DFT results

Cd4SSeTe2 (space group R3m, No. 160), (0001) biaxial strain, ε∥ = +1%, ε⊥ = 0; HSE06 hybrid DFT; lowest optical phonon at the zone centre (negative if imaginary): 26.82 cm⁻¹